{"formula": "Li4O6Rb2U", "sg": "P-3m1", "xc": "PBEsol+U+D3(BJ)", "hole conductivity effective mass (directional harmonic mean) [m₀]": 1.720}
{"formula": "MnFePtPd", "sg": "Imm2", "xc": "PBEsol", "magnetic moment per atom [μ_B/atom]": 0.0}
{"formula": "Bi2Ge3S3Te3", "sg": "R3m", "xc": "r²SCAN+SOC", "remark": "doubtful: it includes the strain energy of another functional's geometry", "ΔEf [eV atom⁻¹]": -0.1}
{"formula": "HfSiO4 (hafnium silicate)", "sg": "F-43m", "case": "-1.2% [110] uniaxial strain", "xc": "DD-RSH-CAM", "theoretical minimum vertical band gap [eV]": 9.492}
{"formula": "BiInSe2", "sg": "C2/m", "xc": "SCAN+rVV10", "density of states within about 0.4 eV of the Fermi energy [states/eV per atom]": 0.067}
{"formula": "BaCa3Se4", "sg": "Cmmm", "xc": "MS-PBEl", "mean atomic volume [Å^3/atom]": 30}
{"formula": "Cd5Sc4Ti", "sg": "P4/mmm", "case": "(110) biaxial strain, ε∥ = +1%, ε⊥ = 0", "xc": "PET-OMat-S (machine-learned potential)", "strain energy per atom [meV atom⁻¹]": 2.201, "average in-plane normal stress (+ tensile, − compressive) [GPa]": 1.600}
{"formula": "CuNiSn", "sg": "P-62m", "xc": "HSE06", "mean atomic volume [Å^3/atom]": 15}
{"formula": "Sn2W", "sg": "Fddd", "xc": "r2SCAN", "ΔEf [eV atom⁻¹]": 0.3}
{"formula": "Pb2SnS3", "sg": "P-3m1", "xc": "LAK", "mean atomic volume [Å^3/atom]": 28}
{"formula": "C5NbSi3Ta", "sg": "P3m1", "case": "-1% [1-100] uniaxial strain", "xc": "HSE06", "density of states within about 0.2 eV of the Fermi energy [states/eV per atom]": 0.218}
{"formula": "CrPRu", "sg": "Pnma", "case": "(001)-plane biaxial strain: +1.6%", "xc": "PBEsol", "maximum atom-resolved spin moment [Bohr magnetons]": 2.454, "strain energy per atom [meV atom⁻¹]": 7.076, "average in-plane normal stress (+ tensile, − compressive) [GPa]": 5.635}